vdW-DF-C09 gives Ni6TiSiGe3 (P-6m2) (remark: doubtful: it includes the strain energy of another functional's geometry) a formation energy referenced to the P-6m2 phases of Ni6TiGe4 and Ni6TiSi4 of -19.73 meV per atom.